Computed values

According to PET-OMAD-S (machine-learned potential), a Si-for-Ge substitution in As2GeLa4 in I-42d (1 in 4) has a substitution energy of 0.35 eV.

According to DFT (PBEsol), a (10-10)-oriented surface of Cu5Mg in R32 (5.2 Å film) has a D(E) averaged from about 0.2 eV below to about 0.2 eV above EF of 0.418 states/eV per atom.

At the DFT-LDA level, Cu3Pd5Sn3 in Cm shows a theoretical bandgap energy of 0.00 eV.

At the HISS level, a (110)-oriented surface of HOSeY in P21/m (12.5 Å film) shows an ionization energy of 4.48 eV.

At the r2SCAN meta-GGA level, Pd5TaZn4 in P4/mmm shows a V/N of 14.4 Å3/atom.

According to rev-vdW-DF2, a (010)-oriented surface of Pb3S5Zn2 in C2/m (8.2 Å film) (remark: doubtful: it includes the strain energy of another functional's geometry) has a surface energy σ of 0.31 J m-2.

At the DFT (PBEsol) level, a neutral Ni monovacancy (site 2 of 2) in CuNi2O6Te in R3 (40-atom cell, from the pure elements) shows a formation enthalpy of 0.78 eV.

At the DFT-LDA level, the neutral N self-interstitial in zinc-blende GaN in F-43m (32-atom cell) shows a net spin magnetization integrated over the cell of 1.008 Bohr magnetons and a largest local magnetic moment (spin contribution) of 0.154 Bohr magnetons.

According to HSE06 hybrid DFT, the (100) surface of SnGeO4 in I41md (9.8 Å film) has an ionization energy of 8.28 eV.

At the r2SCAN meta-GGA level, a Sb-for-P substitution in As2Ga4NP in Pmm2 (1 in 4) shows a D(E) averaged from about 0.4 eV below to about 0.4 eV above EF of 0.029 states/eV per atom.

At the HSE06 hybrid DFT level, a neutral Sc vacancy in ScAgGa in P-6m2 (36-atom cell) shows a D(E) averaged from about 0.4 eV below to about 0.4 eV above EF of 0.405 states/eV per atom.

According to AM05, a B-for-Ga substitution (site 1 of 3) in Al2As3Ga2P in Cm (25% B) has a theoretical largest gap near EF of 1.215 eV and a theoretical gap between the highest occupied and lowest unoccupied levels of 1.215 eV.

At the HSE12s level, a neutral Mn monovacancy in CuGe2MnY in I-4m2 (25-atom cell) shows a D(E) averaged from about 0.4 eV below to about 0.4 eV above EF of 0.284 states/eV per atom, a spin polarization around the Fermi energy of -30.02 %, a net spin magnetization integrated over the cell of 17.21 Bohr magnetons and a largest local magnetic moment (spin contribution) of 4.264 Bohr magnetons.

At the DFT (PBEsol) level, RbKH2I4 in I422 shows an effective mass of electrons of 0.29 m_e.

At the r2SCAN meta-GGA level, a Pb-for-Ni substitution in NiSi2 in Fm-3m (1 in 16) shows a lattice parameter along the a axis of 5.475 Å, a mean dopant-site bond length (CN = 8) of 2.706 Å and an atomic volume change ΔΩ/Ω0 of 5.402 %.

At the vdW-DF-cx level, a neutral B interstitial in Ir7In in Fm-3m (32-atom cell) shows a D(E) averaged from about 0.4 eV below to about 0.4 eV above EF of 0.803 states/eV per atom.

At the r2SCAN+SOC level, Pt5Zn in P4/mmm shows a V/N of 14.9 Å3/atom.

According to DFT (PBEsol), Pd5Au in P4/mmm has a D(E) averaged from about 0.4 eV below to about 0.4 eV above EF of 1.473 states/eV per atom.

According to DFT-LDA, the (100) surface of Cd5S2Se3 in Imm2 (6.3 Å film) has an ionization energy of 5.96 eV.

At the HISS level, MgNb2Rh3 in P4/mmm shows a theoretical bandgap energy of 0.00 eV.

At the HSEsol level, a (111)-oriented surface of Cs2I6Po in Fm-3m (20.3 Å film) shows a theoretical bandgap energy of 2.49 eV.

At the r2SCAN meta-GGA level, a (101) film of RbIF (about 8 Å thick (on the ordered crystal's own axes)) shows an E_vac − E_CBM of 2.49 eV.

At the PET-OMat-S (machine-learned potential) level, a Sr-for-Ta substitution in L12 Rh3Ta (1 in 8) shows a substitution energy of 3.24 eV.

According to HSE06 hybrid DFT, ε-Al8Fe5 (remark: doubtful: it includes the strain energy of another functional's geometry) has a heat of formation of -0.07 eV atom⁻¹.

According to DFT-LDA, K2NbRuO6 in Fm-3m has a D(E) averaged from about 0.4 eV below to about 0.4 eV above EF of 0.483 states/eV per atom.

According to HISS, rock-salt ScSe has a D(E) averaged from about 0.2 eV below to about 0.2 eV above EF of 0.476 states/eV per atom and an average Fermi velocity of 8.539 10⁵ m/s.

According to r2SCAN meta-GGA, a (110)-oriented surface of Br3CsZn in C2/m (7.7 Å film) has a surface energy σ of 0.11 J m-2.

At the HSE06 hybrid DFT level, Cd substituting for Pd in MoSi2-type Ti2Pd in I4/mmm (1 in 9) shows a D(E) averaged from about 0.4 eV below to about 0.4 eV above EF of 0.511 states/eV per atom.

At the optPBE-vdW level, the (11-20) surface of RbMgCrBr6 in P312 (13.3 Å film) shows an ionization energy of 6.44 eV.

At the r2SCAN meta-GGA level, W3Mo3Al2 in R32 shows a D(E) averaged from about 0.4 eV below to about 0.4 eV above EF of 0.384 states/eV per atom.

At the r2SCAN meta-GGA level, Ta substituting for Ti in TiS in P63/mmc (1 in 18) shows a lattice parameter along the a axis of 3.263 Å, a c-axis lattice parameter of 6.440 Å, a mean dopant-site bond length (CN = 6) of 2.501 Å and an atomic volume change ΔΩ/Ω0 of 0.105 %.

At the r2SCAN meta-GGA level, Al3NbRu6Ti2 in P-3m1 shows a V/N of 14.1 Å3/atom.